With DFT-r2SCAN, we obtain for tetragonal GeMn₆V (space group P4/mmm) a net spin moment of 0.51 μB/atom.
Calculations on BiTiNbO6 (space group P1) with DFT-r2SCAN yield a n(Bi 6s) per atom summed over filled states of 1.8, a centroid of the occupied Bi 6s PDOS (E_VBM = 0) of -7.82 eV, a n(Bi 6p) per atom summed over filled states of 1.2, a centroid of the occupied Bi 6p PDOS (E_VBM = 0) of -3.93 eV, a n(Ti 3d) per atom summed over filled states of 2.0 and a centroid of the occupied Ti 3d PDOS (E_VBM = 0) of -3.41 eV.